{"formula": "V_O with 2 N substituting for 2 adjacent O, near the amorphous SiO2/amorphous InGaZnO4 interface", "case": "3.3 Å into the amorphous InGaZnO4 from interface 1", "xc": "r²SCAN", "remark": "one site in one model; the glass itself may hold the carrier; includes a wider rearrangement of the stack; an unsure charge correction; the same calculation in HSE06 missed its lab check", "Fermi level above the amorphous InGaZnO4 VBM at which charge states +6 and +5 have equal formation energy [eV]": 0.73, "Fermi level above the amorphous InGaZnO4 VBM at which charge states +5 and 0 have equal formation energy [eV]": 1.20}